Simulation summary

perovskite SrZrO3 with 2 La for Sr and 1 Sr vacancy in 8 formula units, lowest arrangement found, stress-free, space group Pm, pseudocubic axes a ≤ b ≤ c
functional: PBEsol on r2SCAN+rVV10 geometries
remark: not checked against measurements
avg. Zr Born effective charge (BEC, aa component): 5.86 e
bb component of the Born effective charge tensor averaged over Zr sites: 5.84 e
mean cc component of the Born effective charge tensor of Zr: 5.83 e
avg. O Born effective charge (BEC, aa component): -2.80 e
bb component of the Born effective charge tensor averaged over O sites: -2.80 e
mean cc component of the Born effective charge tensor of O: -2.81 e